DFT results

PtHg3Se3Te in P4/mmm; GGA-PBEsol; mean atomic volume: 22 Å3/atom
trigonal TaMoS₃Te in P3m1; PBE+D3(BJ); mean atomic volume: 19 Å3/atom
monoclinic TiNb₄CN₄ in C2/m, [100] axis strained uniaxially by +1%; DFT-LDA; mean atomic volume: 10 Å3/atom
rhombohedral B₄Ge in R3̄m; rVV10; mean atomic volume: 10 Å3/atom
KLaZr2O6 in Pmm2; GGA-PBEsol; mean atomic volume: 14 Å3/atom
hexagonal Nb₃Al₃C₅ in P6₃/mmc; GGA-PBEsol; mean atomic volume: 11 Å3/atom
PtPdGeSi in Pm, +3% biaxial strain in the (010) plane; PET-OMAD-S (machine-learned potential); mean atomic volume: 16 Å3/atom
Ba2SrNb3O9 in P-3m1; GGA-PBE; mean atomic volume: 14 Å3/atom